{"compound": "Mo(110)-(2×1) with 0.5 ML of O in threefold hollow sites", "system": "surface Mo atom (bonded to O and 10 Mo, and to C of the adsorbate; 1.1 Å below the adsorbate-free surface's top heavy atom) beside intact adsorbed 3-hexyne, coverage 0.89 per nm²", "method": "r2SCAN+rVV10", "remark": "a bond of the surface opens", "bonded Mo–O distance [Å]": 2.05, "minimum Mo–Mo bond length [Å]": 2.66, "d_max(Mo–Mo) [Å]": 3.25, "length of the Mo-C bond to the adsorbed species [Å]": 2.17}